When Cu2Fe2WS5 [P-1] is calculated with r2SCAN+rVV10, the density is 5.59 g/cm³, the energy above competing phases is 77 meV/atom, the cohesive energy is 4.71 eV/atom and the states at Fermi level is 0.19 per eV per atom.

When Ga2C [C2] is calculated with DFT-r2SCAN, the density is 5.29 g/cm³, the energy above competing phases is 30 meV/atom, the cohesive energy is 4.40 eV/atom and the states at Fermi level is 0.14 per eV per atom.

When Re4OsC [Pmm2, #25] (compare: mixture) is calculated with DFT (LDA), the volume in LDA is 12.69 Å³ per atom and the formation energy in LDA is -0.073 eV per atom.

When NiAs2S4 [P2_1/m, #11] is calculated with r2SCAN+rVV10, the formation energy is -0.25 eV/atom.